DFT results

Q: What does DFT-LDA give for Ga2TeSe in R3m, rhombohedral (under biaxial strain of +2% in the (0001) plane)?
A: The energy relative to the unstrained structure is 5.875 meV atom⁻¹ and the average in-plane stress (tensile positive) is 1.761 GPa.

Q: What does GGA-PBE give for NiAs-type molybdenum mononitride in P63/mmc, hexagonal (+2.25% [0001] uniaxial strain) (remark: doubtful)?
A: The energy relative to the unstrained structure is 9.811 meV atom⁻¹.

Task: estimate the GGA-PBE result for calcite-type nitrate of soda (under biaxial strain of -1% in the (0001) plane).
Answer: energy relative to the unstrained structure 0.703 meV atom⁻¹ and average in-plane stress (tensile positive) -0.608 GPa

Task: estimate the Tersoff (force field) result for orthorhombic tridymite (silicon dioxide) in C2221, orthorhombic (-2% [001] uniaxial strain).
Answer: energy relative to the unstrained structure 0.960 meV atom⁻¹ and uniaxial stress σ (positive in tension) -0.989 GPa

Task: estimate the Stillinger-Weber (force field) result for 4H-zinc(II) sulfide (under biaxial strain of -0.8% in the (0001) plane).
Answer: energy relative to the unstrained structure 0.887 meV atom⁻¹ and average in-plane stress (tensile positive) -0.941 GPa

Q: What does SevenNet-l3i5 (machine-learned potential) give for Ni2CoRu in Cc, monoclinic (+2.4% [100] uniaxial strain)?
A: The energy relative to the unstrained structure is 4.420 meV atom⁻¹ and the uniaxial stress σ (positive in tension) is 4.853 GPa.

Task: estimate the PET-OMAD-S (machine-learned potential) result for GaInSc2O6 in R3, rhombohedral (-1.5% [1-100] uniaxial strain).
Answer: energy relative to the unstrained structure 1.651 meV atom⁻¹ and uniaxial stress σ (positive in tension) -3.035 GPa

Task: estimate the PET-MAD-S 1.6 (machine-learned potential) result for Mo3Hf2C5 in R-3m, rhombohedral (under biaxial strain of +3% in the (0001) plane).
Answer: energy relative to the unstrained structure 32.69 meV atom⁻¹ and average in-plane stress (tensile positive) 15.59 GPa

Task: estimate the PET-OMat-S (machine-learned potential) result for Nb2TaP3 in Imm2, orthorhombic (+0.75% shear, axes [010] and [100]).
Answer: energy relative to the unstrained structure 0.565 meV atom⁻¹ and τ_shear 1.383 GPa

Q: What does GGA-PBEsol give for Sn3S2Se in P-3m1, trigonal (+0.5% [11-20] uniaxial strain)?
A: The energy relative to the unstrained structure is 0.112 meV atom⁻¹ and the uniaxial stress σ (positive in tension) is 0.301 GPa.

Task: estimate the vdW-DF-cx result for CuCs2F6 in Fm-3m, cubic (ε = -3% along [111], all other strain components zero) (remark: doubtful).
Answer: energy relative to the unstrained structure 11.03 meV atom⁻¹ and uniaxial stress σ (positive in tension) -1.141 GPa

Q: What does PBE+D3(BJ) give for WSTe in P-6m2, hexagonal (under biaxial strain of -1.2% in the (0001) plane)?
A: The energy relative to the unstrained structure is 4.809 meV atom⁻¹ and the average in-plane stress (tensile positive) is -3.035 GPa.

Task: estimate the PET-OMat-S (machine-learned potential) result for B2 NiMn (under biaxial strain of +1.2% in the (110) plane) (remark: not the ground state).
Answer: energy relative to the unstrained structure 2.935 meV atom⁻¹ and average in-plane stress (tensile positive) 3.115 GPa

Task: estimate the PET-OMAD-S (machine-learned potential) result for Nb3TaCN3 in Pmm2, orthorhombic (ε = +1% along [001], all other strain components zero).
Answer: energy relative to the unstrained structure 1.678 meV atom⁻¹ and uniaxial stress σ (positive in tension) 4.896 GPa

Q: What does rev-vdW-DF2 give for alpha-tin(II) selenide (under biaxial strain of -1.2% in the (100) plane)?
A: The energy relative to the unstrained structure is 2.235 meV atom⁻¹ and the average in-plane stress (tensile positive) is -1.090 GPa.

Task: estimate the PET-OMAD-S (machine-learned potential) result for InB2N3 in Cm, monoclinic (+3% shear, axes [100] and [010]).
Answer: energy relative to the unstrained structure 4.539 meV atom⁻¹ and τ_shear 4.511 GPa

Q: What does PET-OMat-S+D3(BJ) (machine-learned potential) give for Zn2As2O7 (zinc pyroarsenate) in C2/m, monoclinic ((100) in-plane biaxial strain of +1.5%, no out-of-plane cell relaxation)?
A: The energy relative to the unstrained structure is 4.605 meV atom⁻¹ and the average in-plane stress (tensile positive) is 3.869 GPa.

Task: estimate the GGA-PBE result for AlGaIn2O6 in P-6m2, hexagonal (under biaxial strain of -1.5% in the (11-20) plane).
Answer: energy relative to the unstrained structure 4.483 meV atom⁻¹ and average in-plane stress (tensile positive) -4.014 GPa

Q: What does PET-MAD-S 1.6+D3(BJ) (machine-learned potential) give for SnO (stannous oxide) in Pmn21, orthorhombic (+3.6% shear, axes [001] and [100])?
A: The energy relative to the unstrained structure is 2.018 meV atom⁻¹ and the τ_shear is 0.973 GPa.

Task: estimate the TPSS result for zinc-blende AlP in F-43m (+2.4% biaxial strain in the (110) plane).
Answer: energy relative to the unstrained structure 12.97 meV atom⁻¹ and average in-plane stress (tensile positive) 4.117 GPa

Q: What does GGA-PBEsol give for CdMg2AsP in Pmm2, orthorhombic (-3.6% [010] uniaxial strain)?
A: The energy relative to the unstrained structure is 8.131 meV atom⁻¹ and the uniaxial stress σ (positive in tension) is -3.637 GPa.

Q: What does Tersoff (force field) give for SiGe in P-6m2, hexagonal (-2% [11-20] uniaxial strain)?
A: The energy relative to the unstrained structure is 3.870 meV atom⁻¹ and the uniaxial stress σ (positive in tension) is -2.878 GPa.

Q: What does GGA-PBEsol give for a two-dimensional structure of GaIn3Se4 (+2% in-plane biaxial strain)?
A: The energy relative to the unstrained structure is 5.719 meV atom⁻¹ and the average in-plane stress σ_2D (+ tensile, − compressive) is 1.364 N/m.

Q: What does r2SCAN meta-GGA give for Cu2ZnSnS4 in I-42m (-0.8% uniaxial strain along [001])?
A: The energy relative to the unstrained structure is 0.234 meV atom⁻¹ and the uniaxial stress σ (positive in tension) is -0.435 GPa.

Task: estimate the CHGNet 0.3.0 (machine-learned potential) result for Al2NiPt in P4/mmm, tetragonal (+2.25% shear, axes [010] and [001]).
Answer: energy relative to the unstrained structure 1.113 meV atom⁻¹ and τ_shear 1.216 GPa

Q: What does PET-OMAD-S (machine-learned potential) give for ScZn2CuSe4 in I-42m, tetragonal (under biaxial strain of -3% in the (001) plane)?
A: The energy relative to the unstrained structure is 6.958 meV atom⁻¹ and the average in-plane stress (tensile positive) is -1.669 GPa.

Q: What does PET-OMat-S (machine-learned potential) give for LiAgGeS3 in P21 (-1% biaxial strain in the (001) plane)?
A: The energy relative to the unstrained structure is 0.998 meV atom⁻¹ and the average in-plane stress (tensile positive) is -0.723 GPa.

Q: What does PET-MAD-S 1.6 (machine-learned potential) give for Ga2InN3 in Cm, monoclinic (-2% [010] uniaxial strain)?
A: The energy relative to the unstrained structure is 3.682 meV atom⁻¹ and the uniaxial stress σ (positive in tension) is -4.770 GPa.

Task: estimate the PET-OMat-S (machine-learned potential) result for AlLuSc2O6 in P-6m2, hexagonal (+3% [0001] uniaxial strain).
Answer: energy relative to the unstrained structure 6.647 meV atom⁻¹ and uniaxial stress σ (positive in tension) 5.822 GPa

Task: estimate the PET-MAD-S 1.6+D3(BJ) (machine-learned potential) result for MoSSe in P63mc, hexagonal (under biaxial strain of +1.5% in the (0001) plane).
Answer: energy relative to the unstrained structure 5.767 meV atom⁻¹ and average in-plane stress (tensile positive) 3.101 GPa

Q: What does GGA-PBE give for chalcopyrite cadmium silicon diarsenide in I-42d, tetragonal ((001) in-plane biaxial strain of +4.5%, no out-of-plane cell relaxation)?
A: The energy relative to the unstrained structure is 36.80 meV atom⁻¹ and the average in-plane stress (tensile positive) is 4.850 GPa.

Task: estimate the PBE+D3(BJ) result for Ru2Cl5Br in Amm2, orthorhombic ((001) in-plane biaxial strain of +3%, no out-of-plane cell relaxation) (remark: doubtful).
Answer: energy relative to the unstrained structure 8.280 meV atom⁻¹